Computed values

Compound, Space group, Method, abs(C_Q) for Ga [MHz], Maximum gallium nuclear quadrupole resonance (NQR) frequency [MHz], Principal EFG component V_zz at the Br site [×10²¹ V/m²], EFG asymmetry parameter η at the Br site, abs(C_Q) for Br [MHz], Maximum bromine nuclear quadrupole resonance (NQR) frequency [MHz]
BrCl4GaMn, #12, r²SCAN+U+rVV10, 22.3, 11.3, -17.2, 0.31, 128, 65.1